Computed values

1. Ca2Bi2Te5 (P-3m1): rev-vdW-DF2 magnetic moment per atom 0.0 μB per atom
2. Ge1 Mg1 N4 Sr3 (No. 52): DFT-r2SCAN B0 80 GPa
3. Au1 Cu4 Th1 (No. 216): DFT-PBEsol crystal density 12.40 g/cm³, energy above the convex hull of competing phases -21 meV per atom, DOS(EF) 0.51 per eV per atom
4. As1 In1 Te3 (No. 11): DFT-HSE06 theoretical lowest direct bandgap 0.33 eV, theoretical E_gap with SO coupling 0.32 eV, crystal density 4.98 g/cm³, energy above the convex hull of competing phases 85 meV per atom